Calculated properties

[r2SCAN] Ca2ZnPN [P21/m, monoclinic]: Ca phonon band center = 196 cm^-1, Zn phonon band center = 173 cm^-1, P phonon band center = 238 cm^-1, N phonon band center = 414 cm^-1
[r2SCAN+rVV10] Bi2Se2S [R-3m, rhombohedral]: Bi phonon band center = 76 cm^-1, Se phonon band center = 126 cm^-1, S phonon band center = 172 cm^-1
[r2SCAN+rVV10] CsCuS4 [P212121]: Cs phonon band center = 58 cm^-1, Cu phonon band center = 131 cm^-1, S phonon band center = 241 cm^-1
[r2SCAN+rVV10] In3AsS3 [Cm, monoclinic]: In phonon band center = 122 cm^-1, As phonon band center = 182 cm^-1, S phonon band center = 231 cm^-1
[r2SCAN] Ca2HfSnO6 [P21/c, monoclinic]: Ca phonon band center = 211 cm^-1, Hf phonon band center = 166 cm^-1, Sn phonon band center = 221 cm^-1, O phonon band center = 418 cm^-1
[r2SCAN] HoPtSn [P-62m, hexagonal]: Ho phonon band center = 100 cm^-1, Pt phonon band center = 93 cm^-1, Sn phonon band center = 137 cm^-1
[r2SCAN] CaSc2O4 [Pnma]: Ca phonon band center = 220 cm^-1, Sc phonon band center = 290 cm^-1, O phonon band center = 411 cm^-1
[r2SCAN+rVV10] Bi2GeSe4 [R-3m]: Bi phonon band center = 74 cm^-1, Ge phonon band center = 82 cm^-1, Se phonon band center = 120 cm^-1
[r2SCAN+U] cobalt(II) fluoride [Fm-3m, cubic]: Co phonon band center = 197 cm^-1, F phonon band center = 309 cm^-1
[r2SCAN+U+rVV10] nickel bromide [R-3m, rhombohedral]: Ni phonon band center = 165 cm^-1, Br phonon band center = 128 cm^-1
[r2SCAN+rVV10] Sr3TaP3O [Pnma]: Sr phonon band center = 120 cm^-1, Ta phonon band center = 156 cm^-1, P phonon band center = 248 cm^-1, O phonon band center = 435 cm^-1
[r2SCAN] SrYCuS3 [P21/m]: Sr phonon band center = 112 cm^-1, Y phonon band center = 152 cm^-1, Cu phonon band center = 113 cm^-1, S phonon band center = 230 cm^-1
[r2SCAN+U] spinel CoFe2O4 [Fd-3m]: Co phonon band center = 210 cm^-1, Fe phonon band center = 247 cm^-1, O phonon band center = 441 cm^-1
[r2SCAN] X1 phase yttrium orthosilicate: Y phonon band center = 188 cm^-1, Si phonon band center = 594 cm^-1, O phonon band center = 464 cm^-1
[r2SCAN] CaCuAs [P63/mmc, hexagonal]: average phonon frequency = 155 cm^-1, Debye temperature from the mean phonon frequency = 298 K, largest frequency gap in the phonon band structure = 0 cm^-1, E_ZPE = 28.9 meV/atom, specific heat at constant volume at 298 K = 0.398 kJ/(kg K)
[r2SCAN] Ga2AlCrS6 [C2/c]: Ga phonon band center = 182 cm^-1, Al phonon band center = 272 cm^-1, Cr phonon band center = 232 cm^-1, S phonon band center = 266 cm^-1